Simulation summary

We ran HSE06 on Ca4IrO6 in R-3c and found that its computed band gap is 1.31 eV. We ran r2SCAN on TeF6 in R-3 and found that its r2SCAN electronic dielectric constant is 2.02.